1. gas-phase reaction Pb(OH)2 → Pb(OH) + OH: PBE0-D3(BJ) Pb-O distance to the leaving ligand in the reactant 2.091 Å, total Wiberg-Mayer bond order to the leaving ligand 0.83, relaxed force constant of the bond that breaks 248 N/m, Bader charge on the leaving ligand in the reactant -0.64 e, electronic dissociation energy to unrelaxed fragments 370 kJ/mol